First-principles data

transition-state theory on HSE06-D3(BJ)//r²SCAN+rVV10 predicts that the reaction O-H* + Ru(tmm)(CO)3 → O-Ru(CO)3(tmm·H)* (Ru(tmm)(CO)3 = tricarbonyl(trimethylenemethane)ruthenium) at a full inhibitor layer of aniline (bound by aniline + OH* → C6H6N* + H2O; 3.9 per nm²), less one molecule per cell, on amorphous Ta2O5 with 4.7 OH per nm² (1.27 nm² cell, gas at 10 Pa) (remark: not checked against measurements; one patch of a glass that a learned potential made; the product can fall back, so it assumes a further step that takes 1 s; the slab has a lower form; with estimated vibrations) has a log10 of the site-normalized net reaction rate in s⁻¹ at 150 °C, with competing channels neglected of -9.0, a log10 of the site-normalized net reaction rate in s⁻¹ at 250 °C, with competing channels neglected of -9.7 and a log10 of the site-normalized net reaction rate in s⁻¹ at 350 °C, with competing channels neglected of -10.4.
transition-state theory on optB88-vdW//r²SCAN+rVV10 gives the reaction O-H* + SiHCl3 → O-SiHCl2* + HCl on SiOCH model surface of methylated a-SiO2 (2.8 Si-CH3/nm², 1.4 OH/nm²) (1.45 nm² cell, gas at 10 Pa) (remark: r2SCAN+rVV10 missed its lab check on sticking probabilities; a higher saddle may lie on the way; one patch of a glass that a learned potential made; the slab may have a lower form) a log10 of the site-normalized net reaction rate in s⁻¹ at 150 °C, with competing channels neglected of -4.8, a log10 of the site-normalized net reaction rate in s⁻¹ at 250 °C, with competing channels neglected of -4.1, a log10 of the site-normalized net reaction rate in s⁻¹ at 350 °C, with competing channels neglected of -3.5 and a log10 of the site-normalized net reaction rate in s⁻¹ at 450 °C, with competing channels neglected of -3.1.
transition-state theory on HSE06-D3(BJ)//r²SCAN+rVV10 gives the reaction [C5H7O2]* + MoO2Cl2 → Cl* + [C5H7O2]MoO2Cl at a full inhibitor layer of acetylacetone (enol) (bound by Hacac + NH2* → C5H7O2* + NH3; 3.4 per nm²) on amorphous Si3N4 with 4.3 NH2 and 4.3 NH per nm² (1.16 nm² cell, gas at 10 Pa) (remark: not checked against measurements; a higher saddle may lie on the way; its edge-sharing tetrahedra may be unusually reactive; one patch of a glass that a learned potential made; the slab has a lower form; with estimated vibrations) a log10 of the site-normalized net reaction rate in s⁻¹ at 250 °C, with competing channels neglected of -26.4, a log10 of the site-normalized net reaction rate in s⁻¹ at 400 °C, with competing channels neglected of -20.6 and a log10 of the site-normalized net reaction rate in s⁻¹ at 550 °C, with competing channels neglected of -16.8.
transition-state theory on ωB97M-V//r²SCAN+rVV10 predicts that the reaction O-H* + HfCl4 → O-HfCl3* + HCl at a full inhibitor layer of butanal (bound by butanal + H* → C4H9O*; 3.0 per nm²), less one molecule per cell, on hydroxylated monoclinic ZrO2(-111) with 4.5 bridging OH nm⁻² (1.33 nm² cell, gas at 10 Pa) (remark: not checked against measurements; from a constrained structure, not a true saddle; the true top may be higher; with estimated vibrations) has a log10 of the site-normalized net reaction rate in s⁻¹ at 150 °C, with competing channels neglected of -1.2, a log10 of the site-normalized net reaction rate in s⁻¹ at 250 °C, with competing channels neglected of 2.1 and a log10 of the site-normalized net reaction rate in s⁻¹ at 350 °C, with competing channels neglected of 3.8.
transition-state theory on r²SCAN+rVV10 predicts that the reaction Hf(OtBu)4 → Hf(OtBu)3* + OtBu* (Hf(OtBu)4 = tetrakis(tert-butoxo)hafnium) at a full inhibitor layer of butylphosphonic acid (bound by BuPO3H2 → PC4H10O3* + ½ H2; 5.4 per nm²) on W (110), bare (1.48 nm² cell, gas at 10 Pa) (remark: not checked against measurements; a structure isn't fully relaxed; a surface atom is drawn up, over an unknown barrier; from a constrained structure, not a true saddle; the final products' energy is unknown; the top may be a constrained point on the way into the layer; with estimated vibrations) has a log10 of the site-normalized net reaction rate in s⁻¹ at 150 °C, with competing channels neglected of -112.7, a log10 of the site-normalized net reaction rate in s⁻¹ at 250 °C, with competing channels neglected of -92.5 and a log10 of the site-normalized net reaction rate in s⁻¹ at 350 °C, with competing channels neglected of -78.8.
transition-state theory on optB88-vdW//r²SCAN+rVV10 gives the reaction RuCp2 → C10H9Ru* + H* (by C-H scission, on the surface's metal atoms; RuCp2 = bis(cyclopentadienyl)ruthenium) at a full inhibitor layer of butylphosphonic acid (bound by BuPO3H2 → PC4H10O3* + ½ H2; 5.6 per nm²) on bare TiN(100) (1.78 nm² cell, gas at 10 Pa) (remark: not checked against measurements; a surface atom is drawn up, over an unknown barrier; from a constrained structure, not a true saddle; its electronic state is in doubt; the final products' energy is unknown; with estimated vibrations) a log10 of the site-normalized net reaction rate in s⁻¹ at 150 °C, with competing channels neglected of -121.8, a log10 of the site-normalized net reaction rate in s⁻¹ at 250 °C, with competing channels neglected of -98.4 and a log10 of the site-normalized net reaction rate in s⁻¹ at 350 °C, with competing channels neglected of -82.5.
transition-state theory on HSE06-D3(BJ)//r²SCAN+rVV10 predicts that the reaction Ru(tmm)(CO)3 → Ru(tmm)(CO)2* + CO (Ru(tmm)(CO)3 = tricarbonyl(trimethylenemethane)ruthenium) at a full inhibitor layer of aniline (bound by aniline + OH* → C6H6N* + H2O; 4.2 per nm²), less one molecule per cell, on non-crystalline HfO2 with 6.7 surface OH groups per square nanometer (1.19 nm² cell, gas at 10 Pa) (remark: not checked against measurements; from a constrained structure, not a true saddle; one patch of a glass that a learned potential made; with estimated vibrations) has a log10 of the site-normalized net reaction rate in s⁻¹ at 150 °C, with competing channels neglected of -24.5, a log10 of the site-normalized net reaction rate in s⁻¹ at 250 °C, with competing channels neglected of -19.9 and a log10 of the site-normalized net reaction rate in s⁻¹ at 350 °C, with competing channels neglected of -16.8.
transition-state theory on optB88-vdW//r²SCAN+rVV10 gives the reaction [C6H5N]H* + Hf(NMe2)4 → [C6H5N]Hf(NMe2)3* + HNMe2 (Hf(NMe2)4 = tetrakis(dimethylamido)hafnium) at a full inhibitor layer of aniline (bound by aniline + OH* → C6H6N* + H2O; 2.7 per nm²), less one molecule per cell, on non-crystalline TiO2 with 4.1 surface OH groups per square nanometer (1.46 nm² cell, gas at 10 Pa) (remark: not checked against measurements; one patch of a glass that a learned potential made; with estimated vibrations) a log10 of the site-normalized net reaction rate in s⁻¹ at 150 °C, with competing channels neglected of -5.5, a log10 of the site-normalized net reaction rate in s⁻¹ at 250 °C, with competing channels neglected of -1.9 and a log10 of the site-normalized net reaction rate in s⁻¹ at 350 °C, with competing channels neglected of 0.2.